Simulation summary

At the DFT (r2SCAN) level, a Zn atom (neighbours O at 1.87, 1.92, 1.94 and 2.13 Å; nearest metal Zn at 3.05 Å) in non-crystalline InGaZnO₄ (quenched structure 8, no defects) (remark: not checked against measurements; a learned potential made the glass) shows an initial-state contribution to the Zn 1s binding energy shift from the average over Zn atoms in the defect-free film of -0.43 eV.